First-principles data

At the DD-RSH-CAM level, LaCN2F [Cmcm] shows a calculated widest gap near the Fermi level of 5.091 eV and a calculated gap between filled and empty levels of 5.091 eV.

At the HSE06 hybrid DFT level, Si_V in paramontroseite vanadium(IV) oxide (1 in 8) shows a net spin moment of the cell of 7 μB and a largest spin moment on one atom of 0.902 μB.

According to rVV10, Sb substituting for Se (next to 3 Hf) in Hf2ZrS4Se2 [P3m1] (1 in 8) has a substitution energy of 2.39 eV.

At the DFT (PBEsol) level, a neutral K vacancy (9-fold site) in K3Ag2F7 [Ccce] (24-atom cell) shows a density of states within about 0.4 eV of the Fermi level of 0.231 states/eV per atom.

At the DFT (PBEsol) level, a (11-20)-oriented PtYP surface [P-6m2] (12.2 Å film) shows a surface energy of 1.60 J/m2.

According to SevenNet-0 (machine-learned potential), neutral Al_In in AlIn2Sc3N6 [P-3m1] (36-atom cell, from the pure elements) has a defect formation energy of -2.66 eV.

At the DFT-LDA level, Cr_Ca in cubic calcium difluoride (1 in 8) shows a substitution energy of 6.40 eV.

According to MS-B86bl, Be_Sn in Sn2Ir [Fm-3m] (3.12% Be) has a density of states within about 0.4 eV of the Fermi level of 0.467 states/eV per atom.

According to PET-MAD-S 1.6 (machine-learned potential), Zn2Cd3Te4Se [Cm] has a volume of 31.0 Å³/atom.

At the DFT (PBEsol) level, a (100)-oriented Au2Pd6Pt surface [C2/m] (16.7 Å film) shows a density of states within about 0.2 eV of the Fermi level of 1.616 states/eV per atom.

According to r2SCAN-L, a (10-10)-oriented ZnCd5S2Se4 surface [P31m] (18.9 Å film) (remark: doubtful: it includes the strain energy of another functional's geometry) has a surface energy of 0.36 J/m2.

At the LAK level, neutral Mo_Zr (site 2 of 2) in Mo2TiZr3N6 [P-1] (36-atom cell) shows a density of states within about 0.4 eV of the Fermi level of 0.370 states/eV per atom.

According to BLYP, LaY2Lu3N6 [C2/m] (remark: doubtful: it includes the strain energy of another functional's geometry) has an energy of formation of -1.65 eV/atom.

At the HSE12 level, PtRu [P4/nmm] shows a density of states within about 0.4 eV of the Fermi level of 0.635 states/eV per atom.

According to HSE06 hybrid DFT, MgZn5STe2Se3 [Pm] has a calculated band gap of 2.02 eV.

According to BLYP+D3, BiSbSe3 [Cm] has a mean electron mass of 0.16 m_e.

According to HSE06 hybrid DFT, neutral H_i in Na2RbH3 [Immm] (30-atom cell) has a calculated widest gap near the Fermi level of 2.493 eV, a calculated gap between filled and empty levels of 1.151 eV, a net spin moment of the cell of 1 μB and a largest spin moment on one atom of 0.046 μB.

At the DFT (PBEsol) level, a neutral Ir-on-W antisite in W2IrCo [P4/mmm] (32-atom cell, from the pure elements) shows a defect formation energy of -0.10 eV.

According to AM05, a (110)-oriented Ru2Y4Mg3 surface [P2/m] (3.4 Å film) has a work function of 2.31 eV.

At the DFT-LDA level, neutral Ge_i in Si5Ge4Sn [Cm] (30-atom cell, from the pure elements) (remark: doubtful: it includes the strain energy of another functional's geometry) shows a defect formation energy of 2.96 eV.

According to DFT (PBEsol), neutral V_Ni (12-fold site) in Ni5ZrAs [P4/mmm] (28-atom cell) has a density of states within about 0.4 eV of the Fermi level of 0.468 states/eV per atom.

At the r2SCAN+D3(BJ) level, Cl_Se (site 1 of 4) in WTaS2Se2 [Pm] (1 in 8) shows a lattice constant a of 5.717 Å, a lattice constant b of 3.301 Å, a lattice constant c of 12.42 Å, a mean distance from the doped site to its 3 nearest neighbours of 2.481 Å and a change in volume per atom of -2.410 %.

At the HISS level, Pd substituting for Ni in LiZrNiIn [F-43m] (1 in 8) shows a calculated widest gap near the Fermi level of 0.676 eV and a calculated gap between filled and empty levels of 0.676 eV.

At the DFT (PBEsol) level, a (0001)-oriented trimagnesium dibismuthide surface [R-3c] (11.5 Å film) shows a calculated smallest direct gap of 0.553 eV.

At the DFT (PBEsol) level, a (11-20)-oriented Be2MgP2 surface [P-3m1] (9.1 Å film) shows an ionization energy of 4.82 eV.

At the r2SCAN meta-GGA level, Au substituting for Cu in Sc4AgCu [P4/mmm] (1 in 4) (remark: doubtful) shows a density of states within about 0.4 eV of the Fermi level of 0.830 states/eV per atom and a net spin moment of the cell of 12.39 μB.

According to r2SCAN+SOC, Mo2V3Hf2 [C2/m] has a density of states within about 0.4 eV of the Fermi level of 1.266 states/eV per atom.

According to r2SCAN+D3(BJ), a two-dimensional structure of Ni5SiSe2 [I4/mmm] (1 layer) has a calculated band gap of 0.00 eV.

At the mBEEF level, a (110)-oriented MoYN3 surface [P2_1/m] (8.9 Å film) (remark: doubtful: it includes the strain energy of another functional's geometry) shows a surface energy of 0.82 J/m2.

At the r2SCAN meta-GGA level, the (100) surface of TiVO4 [Pmma] (7.6 Å film) shows a density of states within about 0.2 eV of the Fermi level of 0.152 states/eV per atom and a spin polarisation near the Fermi level of 99.99 %.

According to HSE12, AuNiPd2 [P4/mmm] has a calculated band gap of 0.00 eV.

At the BEEF-vdW level, neutral Ni_P in NiBa2P [R3m] (28-atom cell, from the pure elements) (remark: doubtful: it includes the strain energy of another functional's geometry) shows a defect formation energy of 2.38 eV.